We ran PET-OMat-S (machine-learned potential) on a Ge-for-Fe substitution (Ge_Fe) in CsCl-type CoFe (site fraction 1/16) and found that its substitution energy E_sub is -0.43 eV. When a N-for-C substitution (N_C) in TiTa2C2 (C2/c, monoclinic) (site fraction 1/12) is calculated with r²SCAN, the substitution energy E_sub is -1.29 eV. We ran LDA on an In-for-Zn substitution (In_Zn) in defect chalcopyrite zinc gallium selenide (site fraction 1/5) (remark: doubtful: it includes the strain energy of another functional's geometry) and found that its substitution energy E_sub is 1.44 eV. We ran LDA on a Te-for-Se substitution (Te_Se) (next to 3 Y) in La3Y2Se6 (C2/m, monoclinic) (site fraction 1/18) (remark: doubtful: it includes the strain energy of another functional's geometry) and found that its substitution energy E_sub is 0.80 eV. We ran PET-OMAD-S (machine-learned potential) on a Zr-for-Ta substitution (Zr_Ta) in TiSi3TaC5 (P3m1, trigonal) (site fraction 1/4) and found that its substitution energy E_sub is -0.08 eV. We ran OFR2 on a Sn-for-Ga substitution (Sn_Ga) in Sr3Ir4Ga4 (I-42m, tetragonal) (site fraction 1/12) (remark: doubtful: it includes the strain energy of another functional's geometry) and found that its substitution energy E_sub is 0.24 eV. We ran PBEsol on a Fe-for-Ni substitution (Fe_Ni) (site 3 of 4) in Hf2Ni9Al (P4/mmm, tetragonal) (site fraction 1/36) and found that its substitution energy E_sub is 1.01 eV. When a Cd-for-In substitution (Cd_In) (site 3 of 5) in In5Al2P7 (P1, triclinic) (site fraction 1/10) is calculated with PBEsol, the substitution energy E_sub is 0.99 eV. We ran PET-MAD-S 1.6 (machine-learned potential) on a Sc-for-Zr substitution (Sc_Zr) in ZrNbV4 (F-43m, cubic) (site fraction 1/4) and found that its substitution energy E_sub is 0.59 eV. We ran r²SCAN on a Cu-for-Ir substitution (Cu_Ir) in Ti4IrAu (P4/mmm, tetragonal) (site fraction 1/4) and found that its substitution energy E_sub is 1.86 eV. We ran PBEsol on a Te-for-Mg substitution (Te_Mg) (12-fold site) in magnesium heptaboride (C2/m, monoclinic) (site fraction 1/8) and found that its substitution energy E_sub is 7.64 eV. When Pd substituting for Pt (site 1 of 2) in RhPt3 (P4/mmm) (under +2.4% of biaxial strain in the (001) plane, 1 in 24) is calculated with PBEsol, the substitution energy E_sub is 0.04 eV. We ran PBEsol on an In-for-Mg substitution (In_Mg) (12-fold site) in Mg2Rh (P-62m, hexagonal) (site fraction 1/18) and found that its substitution energy E_sub is -0.17 eV. We ran LDA on P substituting for Te in Cd4HgSeTe4 (I-4) (1 in 12) (remark: doubtful: it includes the strain energy of another functional's geometry) and found that its substitution energy E_sub is 1.37 eV. When an In-for-Al substitution (In_Al) in Rh6Al2B (Fm-3m, cubic) (site fraction 1/8) is calculated with optB88-vdW (remark: doubtful: it includes the strain energy of another functional's geometry), the substitution energy E_sub is 0.98 eV. When an Al-for-Si substitution (Al_Si) in Pd5SnSi (P4/mmm, tetragonal) (site fraction 1/4) is calculated with HSE06, the substitution energy E_sub is 0.24 eV. When a Sb-for-Se substitution (Sb_Se) (site 3 of 4) in HfZr2TaSe8 (P2/m, monoclinic) (site fraction 1/16) is calculated with rev-vdW-DF2 (remark: doubtful), the substitution energy E_sub is 1.71 eV. When a Nb-for-Ta substitution (Nb_Ta) in Ta3W5 (Im-3m, cubic) (site fraction 1/12) is calculated with PBEsol, the substitution energy E_sub is 0.11 eV. We ran PBEsol on a Hg-for-Ag substitution (Hg_Ag) (site 2 of 2) in BaAg2SnS3Se (P1, triclinic) (site fraction 1/8) and found that its substitution energy E_sub is 0.65 eV. We ran HSE06 on substitutional Zn on the B site in chalcopyrite CuBSe₂ (on 1 of 8 sublattice sites) (remark: doubtful: it includes the strain energy of another functional's geometry) and found that its substitution energy E_sub is -0.40 eV. We ran SOGGA on a Sb-for-P substitution (Sb_P) in Al2BP2As (I-4m2, tetragonal) (site fraction 1/18) (remark: doubtful: it includes the strain energy of another functional's geometry) and found that its substitution energy E_sub is 1.17 eV. We ran PBEsol on an Au-for-Ir substitution (Au_Ir) in A15 Ti3Ir (site fraction 1/8) and found that its substitution energy E_sub is 0.64 eV. When Cr substituting for V in TiV2Si6 (C222) (1 in 8) is calculated with r2SCAN+rVV10 (remark: doubtful: it includes the strain energy of another functional's geometry), the substitution energy E_sub is 0.89 eV. When a P-for-Ga substitution (P_Ga) in hexagonal YGaO3 (P63cm, hexagonal) (site fraction 1/6) is calculated with LDA (remark: doubtful: it includes the strain energy of another functional's geometry), the substitution energy E_sub is 3.07 eV. We ran HSE06 on a Ni-for-Co substitution (Ni_Co) in RuCo2PtAl4 (C2/m, monoclinic) (site fraction 1/8) and found that its substitution energy E_sub is -0.45 eV. When a Hg-for-Ga substitution (Hg_Ga) (3-fold site) in SrGa6 (P4/mmm, tetragonal) (site fraction 1/24) is calculated with MS-B86bl (remark: doubtful: it includes the strain energy of another functional's geometry), the substitution energy E_sub is -0.03 eV. When a Fe-for-Ir substitution (Fe_Ir) (4-fold site) in Ca2Ir3PtSi4 (C222, orthorhombic) (site fraction 1/9) is calculated with LDA (remark: doubtful: it includes the strain energy of another functional's geometry), the substitution energy E_sub is 0.99 eV. When a B-for-Si substitution (B_Si) (next to 2 Ge and 2 Si) in SnGe3Si6 (I-4m2, tetragonal) (site fraction 1/30) is calculated with SCAN+rVV10 (remark: doubtful: it includes the strain energy of another functional's geometry), the substitution energy E_sub is 0.84 eV. When Sc substituting for Y in Y2GaTe (R-3m) (1 in 14) is calculated with PET-OMat-S (machine-learned potential), the substitution energy E_sub is 0.41 eV. We ran LDA on a Se-for-Te substitution (Se_Te) in ZrInTe (P4/nmm, tetragonal) (site fraction 1/8) (remark: doubtful: it includes the strain energy of another functional's geometry) and found that its substitution energy E_sub is -0.44 eV. We ran r²SCAN on a Ni-for-Pd substitution (Ni_Pd) in La2PdAs2 (P63/mmc, hexagonal) (site fraction 1/6) and found that its substitution energy E_sub is 0.72 eV. We ran PBEsol on As substituting for Pd in TiPd2 (I4/mmm) (1 in 18) and found that its substitution energy E_sub is -0.74 eV.